ωB97X-D3(BJ) gives gaseous In(OMe)⁺ (doublet, cation of: methoxoindium) a zero-point energy correction of 0.996 eV, a harmonic frequency of the softest vibrational mode of 43 1/cm and a maximum harmonic wavenumber ν̃_max of 3140 1/cm.

r2SCAN meta-GGA predicts that a Zn atom (bonded to 4 O; 3.24 Å from the defect) at an O vacancy holding one H (charge -1; as H on metal; the missing O was bonded to 3 In and 1 Ga; nearest metals Ga at 1.5 Å, Zn at 1.9 Å, Ga at 2.2 Å, Zn at 3.2 Å and Ga at 3.3 Å) in a-InGaZnO₄ (remark: such values missed their lab check; a learned potential made the glass; metals trap two of the electrons, and in HSE06 such forms are almost never as stable as charge +1) has a ⁶⁷Zn quadrupole coupling constant (C_Q) of 30.6 MHz and an electric-field-gradient (EFG) asymmetry η of 0.29.

ωB97M-V//PBE0-D3(BJ) predicts that the gas-phase reaction ZnCl2(py) → ZnCl2 + pyridine (py: pyridine) (remark: not checked against measurements) has a reaction enthalpy for bond cleavage at 298 K of 105.4 kJ/mol, a Gibbs free energy of reaction at 298 K and 1 bar of 62 kJ/mol, a Gibbs free energy of reaction at 500 K and 1 bar of 31 kJ/mol and a Gibbs free energy of reaction at 700 K and 1 bar of 1 kJ/mol.

r2SCAN meta-GGA predicts that a Zn atom (bonded to 4 O; 3.38 Å from the defect) at interstitial H (charge -1; as H on metal; nearest metals In at 1.7 Å, In at 2.2 Å, Zn at 2.3 Å, Zn at 3.4 Å and In at 3.5 Å) in a-InGaZnO (In:Ga:Zn = 10:1:1) (remark: not checked against measurements; a learned potential made the glass; usually not the lowest form at this charge; includes a lasting rearrangement of the glass; without the cell's charged background, about 0.2 eV higher per unit of positive charge; with the core hole its sign may differ) has a Zn 1s binding energy shift in the initial-state approximation, relative to the Zn mean in the pristine film of 0.26 eV and an initial-state contribution to the Zn 1s binding energy shift, referenced to the same atom with no defect present of -0.02 eV.